Simulation summary

* the reaction BH3* → BH2* + H* on Mo(321) precovered with 7.2 Br per nm², 1.11 nm² cell: optB88-vdW//rev-vdW-DF2 (remark: the same calculation in rev-vdW-DF2 missed its lab check on clean surfaces' barriers; any barrier to entering the layer is left out) saddle-point energy with respect to the gaseous reactant -2.12 eV
* decomposition of CH₃CH₂OH* into CH₃CHOH* and H* over Rh(111) with MeCp preadsorbed at 1.9 × 10¹⁴ cm⁻², simulation cell of 1.57 nm² in the surface plane: RPBE//rev-vdW-DF2 (remark: any barrier to entering the layer is left out) saddle-point energy with respect to the gaseous reactant 1.09 eV
* transfer of one hydrogen atom from HCOOH* to the surface, leaving HCOO*, on Ir(211) initially covered with 1.6 EtCp groups/nm², simulation cell of 1.82 nm² in the surface plane: RPBE//rev-vdW-DF2 (remark: any barrier to entering the layer is left out) saddle-point energy with respect to the gaseous reactant -0.25 eV
* the reaction Si2Cl6* → 2 SiCl3* on Si-terminated Mo3Si(110) precovered with 8.9 Si per nm², 1.35 nm² cell: RPBE//rev-vdW-DF2 (remark: the path may rise further; only an estimate, as no saddle converged) saddle-point energy with respect to the gaseous reactant 1.45 eV